Simulation summary

At the r²SCAN molecular dynamics level, a recoiling Mg atom in MgO (Fm-3m) (bonded to 6 O, 184-atom cell at 0 K, kicked along [-0.03 0.87 1], 41° from pointing at a bonded neighbour, on a line that passes 0.2 Å from the Mg atom 3.0 Å ahead, one trajectory after a recoil of 39.1 eV) shows a kinetic energy of the primary knock-on atom at 3.19 fs of 36.89 eV, a kinetic energy of the primary knock-on atom at 4.48 fs of 34.56 eV, a kinetic energy of the primary knock-on atom at 7.13 fs of 27.85 eV, a kinetic energy of the primary knock-on atom at 10.03 fs of 19.79 eV, a kinetic energy of the primary knock-on atom at 15.4 fs of 2.27 eV and a kinetic energy of the primary knock-on atom at 22.81 fs of 0.10 eV.

At the r²SCAN molecular dynamics level, the oxygen recoil atom in hafnium oxide (HfO2) (192-atom monoclinic baddeleyite cell at 0 K, a < b < c setting, β = 99°, one event with 20.6 eV transferred to an atom bound to 4 Hf, knocked approximately 3° away from [001] and 50° away from a bonded neighbour, with the O atom 2.6 Å ahead lying 0.2 Å off the initial line of flight) (remark: may be off, as a trajectory didn't conserve energy well) shows a kinetic energy of the primary knock-on atom at 2.88 fs of 19.06 eV, a kinetic energy of the primary knock-on atom at 3.62 fs of 18.16 eV, a kinetic energy of the primary knock-on atom at 5.98 fs of 14.20 eV, a kinetic energy of the primary knock-on atom at 8.74 fs of 9.33 eV, a kinetic energy of the primary knock-on atom at 12.18 fs of 6.03 eV and a kinetic energy of the primary knock-on atom at 19.37 fs of 3.23 eV.

At the r²SCAN molecular dynamics level, the nitrogen recoil atom in silicon nitride (Si3N4) (β-Si3N4 type, PKA site: off 3-fold axes, CN = 3 (Si), cell: 182 atoms, 0 K, recoil angle to [11-20] ≈ 3°, to a PKA→neighbor bond vector = 60°, impact parameter b = 1.4 Å for N at 2.5 Å along the recoil direction, E_PKA = 24.8 eV, one trajectory) shows a kinetic energy of the primary knock-on atom at 2.43 fs of 22.48 eV, a kinetic energy of the primary knock-on atom at 3.66 fs of 20.57 eV, a kinetic energy of the primary knock-on atom at 5.58 fs of 17.92 eV, a kinetic energy of the primary knock-on atom at 7.63 fs of 15.51 eV, a kinetic energy of the primary knock-on atom at 11.4 fs of 10.55 eV and a kinetic energy of the primary knock-on atom at 17.85 fs of 7.72 eV.

At the r²SCAN molecular dynamics level, the oxygen recoil atom in silica (SiO2) (α-quartz form, 0 K, 180-atom system, one knock-on event transferring 35.7 eV in the [-0.37 -0.63 1 -0.83] direction to an atom with 2 bonded Si neighbours, aimed 23° away from one, initial line of flight missing the Si site 1.5 Å ahead by 0.6 Å) shows a kinetic energy of the primary knock-on atom at 2.71 fs of 23.59 eV, a kinetic energy of the primary knock-on atom at 3.84 fs of 13.24 eV, a kinetic energy of the primary knock-on atom at 5.88 fs of 9.67 eV, a kinetic energy of the primary knock-on atom at 8.65 fs of 10.80 eV, a kinetic energy of the primary knock-on atom at 12.55 fs of 8.83 eV and a kinetic energy of the primary knock-on atom at 19 fs of 7.12 eV.

At the r²SCAN molecular dynamics level, the aluminum recoil atom in aluminum nitride (AlN) (P63mc, hexagonal) (B4 (wurtzite) structure, knock-on atom with 4 bonds to N, 192-atom box at 0 K, knock-on direction [0.91 -0.22 -0.69 -1], 48° from aiming at a first neighbour, N atom at forward distance 4.3 Å and lateral offset 0.9 Å, one simulation with 42.8 eV initial kinetic energy) shows a kinetic energy of the primary knock-on atom at 3.22 fs of 39.78 eV, a kinetic energy of the primary knock-on atom at 5.17 fs of 36.24 eV, a kinetic energy of the primary knock-on atom at 7.2 fs of 33.02 eV, a kinetic energy of the primary knock-on atom at 10.81 fs of 28.05 eV, a kinetic energy of the primary knock-on atom at 16.38 fs of 21.81 eV and a kinetic energy of the primary knock-on atom at 23.72 fs of 9.93 eV.

At the r²SCAN molecular dynamics level, a recoiling C atom in SiC (P63mc) (4H polytype, on one of the polytype's inequivalent sites, bonded to 4 Si, 192-atom cell at 0 K, kicked about 3° off [11-20], 36° from pointing at a bonded neighbour, on a line that passes 0.2 Å from the C atom 3.1 Å ahead, one trajectory after a recoil of 20.6 eV) shows a kinetic energy of the primary knock-on atom at 23.69 fs of 1.25 eV, a kinetic energy of the primary knock-on atom at 37.62 fs of 1.43 eV, a kinetic energy of the primary knock-on atom at 53.63 fs of 0.51 eV, a kinetic energy of the primary knock-on atom at 82.13 fs of 0.85 eV, a kinetic energy of the primary knock-on atom at 122.87 fs of 0.39 eV and a kinetic energy of the primary knock-on atom at 180.45 fs of 0.08 eV.

At the r²SCAN molecular dynamics level, the silicon recoil atom in ordered Si0.5Ge0.5 (F-43m, cubic) (PKA bonded to 4 Ge, 144-atom supercell, T = 0 K, recoil about 3° off [-1-1-1] and 68° from the direction to a bonded neighbor, impact parameter 2.1 Å with the Ge atom 4.1 Å ahead, single trajectory at a PKA energy of 9.95 eV) shows a kinetic energy of the primary knock-on atom at 4.04 fs of 9.43 eV, a kinetic energy of the primary knock-on atom at 5.44 fs of 9.11 eV, a kinetic energy of the primary knock-on atom at 8.31 fs of 8.40 eV, a kinetic energy of the primary knock-on atom at 11.31 fs of 7.74 eV, a kinetic energy of the primary knock-on atom at 17.65 fs of 6.73 eV and a kinetic energy of the primary knock-on atom at 24.44 fs of 5.79 eV.